Calculated properties

reduced-density amorphous InGaZnO4 (ρ = 4.75 g cm⁻³), O atom (neighbours Ga at 1.82 Å (which has 4 O), In at 2.19 Å (5 O), In at 2.22 Å (5 O)), defect-free, melt-quenched sample 4, broadened by 1 eV, energy scale aligned to the experimental peak of ZnO by r²SCAN with a full core hole (remark: such values missed their lab check; a learned potential made the glass) -> O K-edge XANES onset energy at σ = 0.25 Mb 531.64 eV, E_centroid (O K-edge XAS, 528–548 eV) 538.26 eV, 1st peak energy in O K-XANES (of 3 peaks) 532.9 eV, absorption peak position E_peak at the O K edge (peak 2 of 3) 535.7 eV, O K-edge XANES peak position (peak 3 of 3) 543.0 eV